Simulation summary

Q: What does ωB97M-V//ωB97X-D3(BJ) give for gaseous MoCl5(OSiMe3) (name: pentachloro(trimethylsiloxo)molybdenum)?
A: The Cl 3p share of the orbital emptied by vertical ionization is 98 % and the root-mean-square radius of the orbital emptied by vertical ionization is 2.1 Å.